compound  symmetry  method  result
trigonal RuSiP<sub>3</sub>  #163  HSE06  calculated energy band gap 0.00 eV
monoclinic Si<sub>2</sub>(CN<sub>2</sub>)N<sub>2</sub>  #9  r2SCAN+rVV10  average volume per atom 12.7 Å³ per atom